First-principles data

At the transition-state theory on optB88-vdW//r2SCAN+rVV10 level, the reaction O-H* + PH3 → O-PH2* + H2 on amorphous Si2N2O with 1.7 NH2, 3.4 OH and 3.4 NH per nm² (1.18 nm² cell, gas at 10 Pa) (remark: r2SCAN+rVV10 missed its lab check on sticking probabilities; its edge-sharing tetrahedra may be unusually reactive; one patch of a glass that a learned potential made; the slab has a lower form; with estimated vibrations) shows a base-10 logarithm of the per-site net rate in s⁻¹ at 150 °C, assuming no competing reactions of -25.9, a base-10 logarithm of the per-site net rate in s⁻¹ at 250 °C, assuming no competing reactions of -20.7, a base-10 logarithm of the per-site net rate in s⁻¹ at 350 °C, assuming no competing reactions of -17.2 and a base-10 logarithm of the per-site net rate in s⁻¹ at 450 °C, assuming no competing reactions of -14.6.
According to LC-ωPBE-D3(BJ)/SMD//B3LYP-D4, neutral Si–N hydrolysis of Si(NH2)2F-NHSiH3 (Si3N4 cluster model) in water (+6 explicit H2O, pure H2O, associative) (remark: this method missed its lab check) has a free energy of the pre-reaction complex with respect to the isolated reactants at 25 °C of 13.2 kJ/mol, an activation free energy from the separated reactants to the first transition state (Si–O bond formation) at 25 °C of 44.0 kJ/mol, a relative free energy ΔG of the adduct IM1 at 25 °C (separated reactants taken as zero) of 33.0 kJ/mol, a second-intermediate free energy referenced to the free reactants (adduct, 25 °C) of 51.8 kJ/mol, a ΔG(INT3, adduct) vs. separated reactants at 25 °C of -35.5 kJ/mol and a ΔG‡ of TS4 (H transfer) measured from the separated reactants at 25 °C of 20.4 kJ/mol.
According to r2SCAN+rVV10, Pca21-phase Hf0.5Zr0.5O2 doped with 6.25% La and 3.12% Ge (cation-site basis) and containing 1.56% compensating O vacancies (O-site basis) (stress-free, one SQS (Zr15Hf14La2GeO63), homogeneous switching, polar layers become spacers and spacers become polar) (remark: not checked against measurements; includes an atom's hop to another site) has a polarisation switching barrier of 32.8 meV per formula unit, an energy of the polarization-reversed state with respect to the starting state, for a fixed dopant arrangement of -7.4 meV per formula unit and a half of the polarisation reversal 2P_s along the c-axis of 48.8 μC cm⁻².
At the HISS level, oxygen vacancy with incorporated nitrogen near the interface between amorphous HfO2 and the amorphous InGa3Zn2O8 beneath it (5.8 Å from interface 1 on the amorphous HfO2 side) (remark: one site in one model; shallow levels aren't counted; includes a wider rearrangement of the stack) shows an equilibrium charge state for EF = E_VBM of a-InGa3Zn2O8 of 4 e and an equilibrium defect charge in the n-type limit, EF = EC of amorphous InGa3Zn2O8 of -1 e.
At the detailed balance with unit sticking on r2SCAN+rVV10//rev-vdW-DF2 level, Si-terminated hexagonal MoSi2(10-11) with adsorbed MoOI2 (remark: the same calculation in rev-vdW-DF2 missed its lab check on binding energies) shows a common logarithm of the desorption rate coefficient k_des in s⁻¹ at 200 °C of -29.8, a common logarithm of the desorption rate coefficient k_des in s⁻¹ at 300 °C of -21.3 and a common logarithm of the desorption rate coefficient k_des in s⁻¹ at 400 °C of -15.3.
According to r2SCAN+rVV10, sphalerite-structure GaN:Gd (25 at.% of cations) (σ = 0, single SQS configuration, Ga36Gd12N48) (remark: not checked against measurements) has a unit-cell parameter a of 4.690 angstrom.
According to rev-vdW-DF2, the reaction Ru(C2H5)Cp(CO)* → Ru(C2H5)(CO)* + (Cp)* on Ru(10-11) (remark: the barrier may be far too high, as the path may not begin at the reactant's lowest pose; the path may not begin at the reactant's pose) has a breaking Ru-C bond distance at the TS of 2.43 angstrom, a rigid-slab imaginary frequency at the first-order saddle point, given as a positive number of 88 cm⁻¹, a net QTAIM charge on the adsorbate in the transition state of -0.94 e and a ΔE_ZPE‡ for the forward reaction of -0.04 eV.
At the scalar-relativistic ωB97M-V level, a free pair of neutral carbon and iridium atoms (energies in the center-of-mass system, collision at zero impact parameter, lowest state found) (remark: not checked against measurements) shows a distance of closest approach r0 at E = 300 eV of 0.647 angstrom, a distance of closest approach r0 at E = 1000 eV of 0.4451 angstrom and a distance of closest approach r0 at E = 3000 eV of 0.2967 angstrom.
According to HSE06 ΔSCF on r2SCAN+rVV10 geometries, a C atom (bonded to 3 H and Al) of intact adsorbed AlMeCl2 on α-cristobalite SiO2(101) surface with 4.9 single silanol groups per nm² (surface coverage 0.61 nm⁻²) (remark: not checked against measurements) has a core-level C 1s binding-energy shift (relative to C bonded to 3 H and Al in gaseous AlMeCl2) of -1.37 eV.
According to optB88-vdW//rev-vdW-DF2, the reaction cyclo[C(CH2CH3)(SiI3)CHCHCHCH]* → (EtCp)* + SiI3* on Ni-terminated δ-Ni2Si(100) (axes b < a < c) (remark: the same calculation in rev-vdW-DF2 missed its lab check; the path may rise further; only an estimate, as no saddle converged; further bonds break past the saddle) has a reaction barrier measured from the adsorbed reactant of 0.26 eV and a saddle-point energy with respect to the gaseous reactant of -1.79 eV.
According to HSE06 on r2SCAN geometries, an In atom (bonded to 5 O; 2.12 Å from the defect) at an O vacancy (charge +2; the missing O was bonded to 3 In; nearest metals In at 2.1 Å, In at 2.2 Å, In at 2.6 Å, In at 2.7 Å and Zn at 3.6 Å) in non-crystalline In–Ga–Zn oxide with [In]:[Ga]:[Zn] = 3:1:2 (remark: such values missed their lab check, which had only other elements; a learned potential made the glass) has a quadrupole coupling constant C_Q of ¹¹⁵In of 214 MHz.
According to RPBE//r2SCAN+rVV10, the reaction MoO2Br2 → MoBr* + O* + O* + Br* (in which further bonds part too) on bare Mo(110) slab (slab cell with a surface area of 1.12 nm²) (remark: not checked against measurements; other bonds change too) has a reaction energy with the products still adsorbed and the surface annealed, referenced to the separated reactants of -3.84 eV.